Formula, Symmetry, Theory, Formation energy [eV per atom]
Hf6C5, C2/m, PBE, -0.98